| crystal | symmetry | case | functional | result |
|---|---|---|---|---|
| tetragonal Pt$_{14}$MoNb | P4/mmm | neutral missing Pt atom (V$_\text{Pt}$) (site 4 of 5), 32-atom supercell, elemental reference states | r2SCAN meta-GGA | formation energy 1.18 eV |
| tetragonal CuMoTi$_{2}$ | P4/mmm | (110) slab, slab thickness = 4.5 Å | r2SCAN meta-GGA | work function 4.29 eV |